Calculated properties

Q: What does DFT-PBE give for CaTaO<sub>3</sub> (calcium tantalum oxide) (Pm-3m)?
A: The DOS near E<sub>F</sub> (about ±0.2 eV) is 0.227 states/eV per atom.

Task: estimate the DFT-PBE result for a sheet of WTaTe4 (+1.5% biaxial strain in its plane).
Answer: DOS near E<sub>F</sub> (about ±0.2 eV) 0.375 states/eV per atom and mean in-plane 2D stress (positive = tensile) 1.511 N/m

Q: What does DFT-PBE give for PtNi<sub>3</sub>GeSi<sub>3</sub> (Pm) (-1.5% uniaxial strain along [100])?
A: The DOS near E<sub>F</sub> (about ±0.2 eV) is 0.303 states/eV per atom.

Q: What does DFT-PBE give for intermetallic FePtPdNi (Pmmm) (-1% uniaxial strain along [010])?
A: The DOS near E<sub>F</sub> (about ±0.2 eV) is 0.798 states/eV per atom, the mean magnitude of the group velocity on the Fermi surface is 3.252 10⁵ m/s, the spin polarization near the Fermi level is -54.12 %, the highest spin moment of any atom is 3.278 μ_B, the elastic strain energy is 0.483 meV/atom and the σ<sub>uniaxial</sub> (tensile > 0) is -1.311 GPa.

Task: estimate the DFT-PBEsol result for TaTi<sub>4</sub>C<sub>5</sub> (tantalum titanium carbide) (R-3m) (+1.5% uniaxial strain along [0001]).
Answer: DOS near E<sub>F</sub> (about ±0.2 eV) 0.231 states/eV per atom, elastic strain energy 3.171 meV/atom and σ<sub>uniaxial</sub> (tensile > 0) 6.817 GPa

Q: What does vdW-DF give for tantalum nitride (Fm-3m) (on the lattice of VN)?
A: The DOS near E<sub>F</sub> (about ±0.2 eV) is 0.310 states/eV per atom and the mean magnitude of the group velocity on the Fermi surface is 12.02 10⁵ m/s.

Task: estimate the PBE+D3(BJ) result for CaHgH<sub>3</sub>F (Amm2).
Answer: DOS near E<sub>F</sub> (about ±0.2 eV) 0.147 states/eV per atom

Q: What does DFT-PBE give for ordered Nb<sub>0.25</sub>Ta<sub>0.75</sub>P (Pm)?
A: The DOS near E<sub>F</sub> (about ±0.2 eV) is 0.395 states/eV per atom.

Q: What does GFN1-xTB (tight binding) give for ordered Sn<sub>0.125</sub>Si<sub>0.375</sub>Ge<sub>0.5</sub> (R3m) (-1.5% biaxial strain in the (0001) plane)?
A: The DOS near E<sub>F</sub> (about ±0.2 eV) is 0.075 states/eV per atom, the elastic strain energy is 4.898 meV/atom and the average of the two in-plane principal stresses (tension taken as positive) is -2.087 GPa.

Q: What does SCAN give for intermetallic TiTaW<sub>6</sub> (Pmmm) (+0.8% biaxial strain in the (001) plane)?
A: The DOS near E<sub>F</sub> (about ±0.2 eV) is 0.502 states/eV per atom.

Q: What does DFT-PBEsol give for A15 Mo<sub>3</sub>Ga?
A: The DOS near E<sub>F</sub> (about ±0.2 eV) is 0.452 states/eV per atom.

Task: estimate the DFT-PBE result for intermetallic Ni<sub>3</sub>Ag<sub>3</sub>Sn<sub>2</sub> (R3m) (at 20 GPa).
Answer: DOS near E<sub>F</sub> (about ±0.2 eV) 0.426 states/eV per atom

Task: estimate the DFT-PBE result for Fe3Co2Pd5 (C2/m).
Answer: DOS near E<sub>F</sub> (about ±0.2 eV) 0.893 states/eV per atom, spin polarization near the Fermi level -68.35 % and highest spin moment of any atom 3.011 μ_B

Task: estimate the BLYP result for B2 FeCo.
Answer: DOS near E<sub>F</sub> (about ±0.2 eV) 0.741 states/eV per atom, spin polarization near the Fermi level -63.17 % and highest spin moment of any atom 2.729 μ_B
In experiments on it, the ordered moment is 2.8 μB (for Fe, ordered alloy, approximate, neutron diffraction and magnetization).

Q: What does LDA (VWN)+SOC give for gold diantimonide (Fm-3m) (remark: doubtful)?
A: The DOS near E<sub>F</sub> (about ±0.2 eV) is 0.314 states/eV per atom and the mean magnitude of the group velocity on the Fermi surface is 10.97 10⁵ m/s.

Task: estimate the rev-vdW-DF2 result for SnSi2CGe2 (P3m1) (at 4 GPa).
Answer: DOS near E<sub>F</sub> (about ±0.2 eV) 0.283 states/eV per atom

Task: estimate the DFT-PBEsol result for FeMn2CSn (P4/mmm) (at 2 GPa).
Answer: DOS near E<sub>F</sub> (about ±0.2 eV) 0.919 states/eV per atom, spin polarization near the Fermi level -11.31 % and highest spin moment of any atom 1.222 μ_B

Task: estimate the DFT-PBE result for ordered Hf<sub>0.5</sub>Ti<sub>0.5</sub>N (P4/mmm).
Answer: DOS near E<sub>F</sub> (about ±0.2 eV) 0.399 states/eV per atom and mean magnitude of the group velocity on the Fermi surface 7.537 10⁵ m/s

Task: estimate the DFT-PBEsol result for a sheet of ZrSnSe4 (-1.2% biaxial strain in its plane).
Answer: DOS near E<sub>F</sub> (about ±0.2 eV) 0.199 states/eV per atom, elastic strain energy 2.809 meV/atom and mean in-plane 2D stress (positive = tensile) -0.918 N/m

Task: estimate the GFN1-xTB (tight binding) result for SnSi4C2Ge3 (Cm).
Answer: DOS near E<sub>F</sub> (about ±0.2 eV) 0.027 states/eV per atom

Q: What does revPBE give for HfSi (Cmmm) (on the lattice of TiSi)?
A: The DOS near E<sub>F</sub> (about ±0.2 eV) is 0.322 states/eV per atom and the mean magnitude of the group velocity on the Fermi surface is 6.797 10⁵ m/s.

Task: estimate the DFT-PBEsol result for InAlSe<sub>3</sub> (indium aluminum selenide) (P6<sub>3</sub>/mmc) (remark: doubtful).
Answer: DOS near E<sub>F</sub> (about ±0.2 eV) 0.018 states/eV per atom

Task: estimate the DFT-PBEsol result for titanium nitride (on the lattice of ZrN).
Answer: DOS near E<sub>F</sub> (about ±0.2 eV) 0.574 states/eV per atom and mean magnitude of the group velocity on the Fermi surface 5.572 10⁵ m/s

Q: What does DFT (LDA) give for intermetallic AgCu<sub>2</sub>Sn (Pmn2<sub>1</sub>) (+0.5% biaxial strain in the (001) plane)?
A: The DOS near E<sub>F</sub> (about ±0.2 eV) is 0.287 states/eV per atom.

Q: What does DFT (r2SCAN) give for full-Heusler MnCo<sub>2</sub>Si?
A: The DOS near E<sub>F</sub> (about ±0.2 eV) is 0.276 states/eV per atom, the mean magnitude of the group velocity on the Fermi surface is 5.730 10⁵ m/s, the spin polarization near the Fermi level is 98.91 % and the highest spin moment of any atom is 3.165 μ_B.
Measurements on it find an ordered moment of 3.57 μB (Heusler, for Mn).

Q: What does DFT-PBE give for CaZrGa<sub>2</sub>Si<sub>2</sub> (calcium zirconium gallium silicide) (Imm2) (on the lattice of CaZrSn2Si2)?
A: The DOS near E<sub>F</sub> (about ±0.2 eV) is 0.437 states/eV per atom.

Q: What does DFT-PBE give for SmZnSi (P4/nmm) (-1.5% uniaxial strain along [100])?
A: The DOS near E<sub>F</sub> (about ±0.2 eV) is 2.461 states/eV per atom, the spin polarization near the Fermi level is 95.97 %, the highest spin moment of any atom is 5.487 μ_B, the elastic strain energy is 1.318 meV/atom and the σ<sub>uniaxial</sub> (tensile > 0) is -1.284 GPa.

Task: estimate the DFT-PBE result for TiTaSi<sub>2</sub> (titanium tantalum silicide) (Immm).
Answer: DOS near E<sub>F</sub> (about ±0.2 eV) 0.477 states/eV per atom and mean magnitude of the group velocity on the Fermi surface 5.530 10⁵ m/s

Q: What does revPBE give for Sr<sub>2</sub>FeCuO<sub>6</sub> (strontium iron copper oxide) (Fm-3m) (+2.4% uniaxial strain along [111])?
A: The DOS near E<sub>F</sub> (about ±0.2 eV) is 0.437 states/eV per atom, the spin polarization near the Fermi level is -38.72 % and the highest spin moment of any atom is 2.443 μ_B.

Task: estimate the WC result for palladium.
Answer: DOS near E<sub>F</sub> (about ±0.2 eV) 2.134 states/eV per atom and mean magnitude of the group velocity on the Fermi surface 2.916 10⁵ m/s

Q: What does rev-vdW-DF2 give for MoReS<sub>2</sub>Se<sub>2</sub> (P-6m2)?
A: The DOS near E<sub>F</sub> (about ±0.2 eV) is 0.508 states/eV per atom.

Q: What does DFT-PBE give for B20 PtAl (P213) (at 12 GPa) (remark: doubtful)?
A: The DOS near E<sub>F</sub> (about ±0.2 eV) is 0.163 states/eV per atom.